{"formula": "SiGe₂C", "sg": "P4̄m2, #115", "xc": "SCAN", "density of states within about 0.2 eV of the Fermi energy [states/eV per atom]": 0.050}
{"formula": "Sn₄S₂TeSe", "sg": "Pm, #6", "case": "ε_biax = +2.4% in the (001) plane", "xc": "DFT (LDA)", "calculated lowest direct band-gap energy E_dir [eV]": 0.727}
{"formula": "Ni2GeSi", "sg": "Pmc21", "case": "-1.2% uniaxial strain along [100]", "xc": "DFT-PBEsol", "largest Si–ligand distance in the first coordination shell [angstrom]": 2.740, "mean lateral strain ε_lat [%]": 0.534}
{"formula": "MgZnSi₂As₄", "sg": "I4̄, #82", "case": "-2.4% axial strain in the [110] direction", "xc": "DFT-PBEsol", "hole eff. mass (directional harmonic avg.) [m_0]": 0.219, "total energy per atom referenced to zero strain [meV per atom]": 3.691, "tension-positive uniaxial stress [GPa]": -2.195}